[r²SCAN] La2In in Pnma, (010)-oriented surface, 8.3 Å thick layer: surface energy σ = 0.81 J m-2
[rev-vdW-DF2] PbTe2 in Pnnm, (001)-oriented surface, 7.1 Å thick layer: surface energy σ = 0.36 J m-2
[r²SCAN] Ta2Ir2AlSb in I-42d, (110)-oriented surface, 10.7 Å thick layer: surface energy σ = 2.37 J m-2
[PBEsol] KZrTe2 in R3m, (11-20)-oriented surface, 4.1 Å thick layer (remark: doubtful: the cell's symmetry or starting geometry may have kept it from a lower structure): surface energy σ = 0.37 J m-2
[MACE-MPA-0 (machine-learned potential)] xenotime-type dysprosium arsenate, (110)-oriented surface, 5.0 Å thick layer: surface energy σ = 0.84 J m-2
[HSE06] Hf2VC3 in P-3m1, (10-10)-oriented surface, 5.5 Å thick layer (remark: doubtful: it includes the strain energy of another functional's geometry): surface energy σ = 3.19 J m-2
[r²SCAN] Pb2HgS2I2 in C2/m, (010)-oriented surface, 11.1 Å thick layer: surface energy σ = 0.25 J m-2
[LDA] CrB-type strontium monogermanide in Cmcm, (001)-oriented surface, 18.6 Å thick layer (remark: doubtful: it includes the strain energy of another functional's geometry): surface energy σ = 0.74 J m-2
[SevenNet-l3i5 (machine-learned potential)] BaCrS3 in P63/mmc, (10-10) surface, 17.1 Å film: surface energy σ = 0.20 J m-2
[r²SCAN] KTlS in P21/m, (100)-oriented surface, 16.7 Å thick layer: surface energy σ = 0.20 J m-2
[SevenNet-l3i5 (machine-learned potential)] Mg2Sc3Pd4 in P-3m1, (10-10) surface, 7.9 Å film: surface energy σ = 0.91 J m-2
[r2SCAN+rVV10] Sc2GeTe in P63/mmc, (11-20)-oriented surface, 4.0 Å thick layer (remark: doubtful: it includes the strain energy of another functional's geometry): surface energy σ = 1.07 J m-2
[HISS] Ti6Ga2C in Fm-3m, (111) surface, 4.7 Å film (remark: doubtful: it includes the strain energy of another functional's geometry): surface energy σ = 1.70 J m-2
[PBEsol] Ba4PBiO in I4mm, (100) surface, 10.2 Å film: surface energy σ = 0.46 J m-2
[SCAN+rVV10] CrB-type vanadium monoboride, (100)-oriented surface, 7.5 Å thick layer (remark: doubtful: it includes the strain energy of another functional's geometry): surface energy σ = 4.91 J m-2
[BEEF-vdW] Pd3In2As in Cmc21, (100)-oriented surface, 17.4 Å thick layer (remark: doubtful: it includes the strain energy of another functional's geometry): surface energy σ = 0.81 J m-2
[r2SCAN+SOC] Sc3Se2S in Immm, (001) surface, 11.4 Å film: surface energy σ = 0.74 J m-2
[r2SCAN+SOC] chalcopyrite BeGeN2, (110)-oriented surface, 8.9 Å thick layer (remark: doubtful: it includes the strain energy of another functional's geometry): surface energy σ = 2.33 J m-2
[HSE06] post-perovskite magnesium metagermanate in Cmcm, (110)-oriented surface, 10.8 Å thick layer: surface energy σ = 1.58 J m-2
[vdW-DF2] SrNi2Ge2 in I4/mmm, (101)-oriented surface, 15.3 Å thick layer (remark: doubtful: it includes the strain energy of another functional's geometry): surface energy σ = 0.70 J m-2
[r2SCAN+rVV10] CoRhF6 in R-3, (11-20)-oriented surface, 5.0 Å thick layer (remark: doubtful: the reference from which the result counts may be unsound): surface energy σ = 1.02 J m-2
[HISS] TaNbInC in P-6m2, (11-20) surface, 4.7 Å film (remark: doubtful: it includes the strain energy of another functional's geometry): surface energy σ = 2.41 J m-2
[PET-OMAD-S (machine-learned potential)] PbCd3S4 in Cm, (010) surface, 8.4 Å film: surface energy σ = 0.33 J m-2
[WC] Sn4SbP2 in R-3m, (10-11)-oriented surface, 10.5 Å thick layer (remark: doubtful: it includes the strain energy of another functional's geometry): surface energy σ = 0.53 J m-2
[HSE12s] YRh2PdGa4 in R-3m, (11-20)-oriented surface, 10.5 Å thick layer (remark: doubtful: it includes the strain energy of another functional's geometry): surface energy σ = 1.38 J m-2
[r²SCAN] Cu3Sn in P63/mmc, (10-10)-oriented surface, 14.3 Å thick layer: surface energy σ = 0.97 J m-2
[HISS+SOC] Ta4NbW in P4/mmm, (110)-oriented surface, 9.2 Å thick layer (remark: doubtful: it includes the strain energy of another functional's geometry): surface energy σ = 2.84 J m-2
[WC] ScAu3 in Pmmn, (100)-oriented surface, 9.6 Å thick layer: surface energy σ = 1.48 J m-2
[PET-MAD-S 1.6 (machine-learned potential)] Sr2RhGa6 in P-3m1, (10-10)-oriented surface, 5.2 Å thick layer: surface energy σ = 0.55 J m-2
[r²SCAN] Fe2Co2Al in R-3m, (0001)-oriented surface, 8.3 Å thick layer (remark: doubtful: it includes the strain energy of another functional's geometry): surface energy σ = 2.70 J m-2
[PBEsol] KTlCl2 in R3m, (11-20) surface, 6.5 Å film: surface energy σ = 0.18 J m-2
[r²SCAN] Ti2TaRh3 in P4/mmm, (110)-oriented surface, 8.2 Å thick layer: surface energy σ = 2.18 J m-2